r²SCAN predicts that Nb2VMo3 [P4/mmm] has a resistivity times mean free path along worst axis of 8.22 ×10⁻¹⁶ Ω m². r²SCAN predicts that Ce2Ru2In3 [Pnma] has a states at the Fermi level per eV per atom of its element (Ce 5d) of 0.37, a states at the Fermi level per eV per atom of its element (Ce 4f) of 0.36, a states at the Fermi level per eV per atom of its element (Ru 4d) of 0.39, a states at the Fermi level per eV per atom of its element (In 5s) of 0.027 and a states at the Fermi level per eV per atom of its element (In 5p) of 0.28. r²SCAN gives Au4In2SnBi [Fmmm] an electrons per atom (filled shells, Au 5d) of 9.6, a band centre from the Fermi level (filled shells, Au 5d) of -4.71 eV, an electrons per atom (filled shells, In 5s) of 1.5, a band centre from the Fermi level (filled shells, In 5s) of -4.98 eV, an electrons per atom (filled shells, In 5p) of 1.8 and a band centre from the Fermi level (filled shells, In 5p) of -3.62 eV. r²SCAN predicts that Ca2AuIn [P4/mmm] has a quadrupole coupling size (In) of 178 MHz and a highest NQR line (In) of 29.7 MHz. r²SCAN predicts that HfZrGe [I4/mmm] has a states at the Fermi level per eV per atom of its element (Hf 5d) of 0.78, a states at the Fermi level per eV per atom of its element (Zr 4d) of 0.74, a states at the Fermi level per eV per atom of its element (Ge 4s) of 0.009 and a states at the Fermi level per eV per atom of its element (Ge 4p) of 0.16. r²SCAN predicts that Mg4PdPt2Au [R-3m] has a nearest neighbours (Mg–Pt) of 2.71 Å, a nearest neighbours (Mg–Pd) of 2.72 Å and a nearest neighbours (Mg–Au) of 2.76 Å. r²SCAN predicts that MnNi4Zn3 [R-3m] has a magnetisation of 0.67 T and a spin polarisation at Fermi level of 22 %. r²SCAN predicts that LaPtSnSi [P2_1/m] has a plasma frequency of 4.17 eV, a rms Fermi velocity of 6.58 ×10⁵ m/s, a resistivity times mean free path of 19.9 ×10⁻¹⁶ Ω m², a lowest plasma frequency of 3.09 eV, a highest plasma frequency of 4.64 eV and a resistivity times mean free path along best axis of 16.0 ×10⁻¹⁶ Ω m².